Calculated properties

Within optB88-vdW, the point defect S_F in trigonal Na2TiF6 (space group P-31m) (1 in 18) is found to have a total spin magnetic moment of the cell of 1 μ_B and a largest local spin magnetic moment μ_spin of 0.850 μ_B.
Within LDA, the point defect Mo_Ga in zinc blende GaAs (space group F-43m) (1 in 16) is found to have a total spin magnetic moment of the cell of 1.035 μ_B and a largest local spin magnetic moment μ_spin of 0.730 μ_B.
rhombohedral Zn4In4PO9 (space group R3m) (middle pair) was studied in mBEEF, where its total spin magnetic moment of the cell equals 2 μ_B and its largest local spin magnetic moment μ_spin equals 0.346 μ_B.
The point defect Bi_Hf in orthorhombic SrPbHf2O6 (space group Amm2) (1 in 6) was studied in PBEsol (remark: doubtful), where its total spin magnetic moment of the cell equals 0.500 μ_B and its largest local spin magnetic moment μ_spin equals 0.077 μ_B.